Simulation summary

compound & space group & system & theory & remark & ω_max(Γ) [1/cm] \\
\hline
PbSiSn2 & P3m1, No. 156 & - & LDA & without LO-TO splitting & 419 \\
La2AlTe & Cmcm & on the lattice of La2InTe & PBEsol & without LO-TO splitting & 260 \\
Cu3Au-type Ir3Ti & - & at 5 gigapascals & vdW-DF2 & without LO-TO splitting & 167 \\
GeSi3Sn2 & P3m1, No. 156 & - & PET-OMat-S (machine-learned potential) & without LO-TO splitting & 443 \\
Hf2P3Si & P-4m2, No. 115 & - & PBEsol & without LO-TO splitting & 330 \\
Bi2BrInO4 & P4/mmm, No. 123 & - & PBEsol & without LO-TO splitting & 534 \\
Pb5S2Se2Te & R3m, No. 160 & - & PET-OMat-S (machine-learned potential) & without LO-TO splitting & 209 \\
CsKGa2Pb2 & P4mm & - & SevenNet-0 (machine-learned potential) & without LO-TO splitting & 121 \\